When CrNb4N5(001) surface (space group I4/m, tetragonal) (4.3 Å thick layer) is calculated with HSE06 hybrid DFT (remark: doubtful: it includes the strain energy of another functional's geometry), the surface formation energy is 1.18 J/m².
We ran PET-OMat-S (machine-learned potential) on a neutral gold monovacancy in ZnAu2Ni (space group P4/mmm, tetragonal) (32-site supercell, all Δμ = 0 relative to the elemental phases) and found that its formation energy E_f is 0.96 eV.